DFT results

When GaS3Sb3SeTe2 (Cm) is calculated with r²SCAN+D3(BJ), the mean electron mass is 0.30 m_e.

When AlBiLaO6Sc (I-4) is calculated with GGA-PBE, the mean electron mass is 0.36 m_e.

When SrCaPCl (P4/mmm) is calculated with rSCAN, the mean electron mass is 0.25 m_e.

We ran GGA-PBE on K5P3Sr2 (I4/mmm) and found that its mean electron mass is 0.18 m_e.